First-principles data

r²SCAN gives Au<sub>2</sub>Ho<sub>3</sub> (P4/mbm, tetragonal) a density ρ of 12.06 g/cm³, a formation energy with respect to competing phases of 49 meV per atom and an electronic density of states at the Fermi level N(E<sub>F</sub>) of 1.08 per eV per atom.

r²SCAN+U predicts that FeMnCa<sub>2</sub>O<sub>5</sub> (Pnma, orthorhombic) has a density ρ of 4.07 g/cm³ and a formation energy with respect to competing phases of 6 meV per atom.

rev-vdW-DF2 gives 2H-WSe<sub>2</sub> a density ρ of 9.18 g/cm³ and a formation energy with respect to competing phases of -551 meV per atom. As measured, WSe2 (P63/mmc) has a density of 9 g/cm³ (hexagonal).

r²SCAN predicts that NaB<sub>3</sub>O<sub>5</sub> (Cc, monoclinic) has a density ρ of 2.32 g/cm³ and an energy of cohesion of 6.27 eV/atom. As measured, (Na2O)0.25(B2O3)0.75 (alloy, amorphous) has a density of 2.266 g/cm³ (annealed glass, batch composition, Archimedes in kerosene).